Simulation summary

Si dangling bond with three Si back-bonds in the presence of added NH2, near the Al2O3/Si(001) interface, in the silicon, 0.9 Å away from interface 1 with Al2O3, top (001) face | DFT-r2SCAN (remark: one site in one model; shallow levels aren't counted; a lower structure may be missing; the passivant also bonds to other atoms; its depth differs with its charge) | stable charge across the gap of Si 0.00 e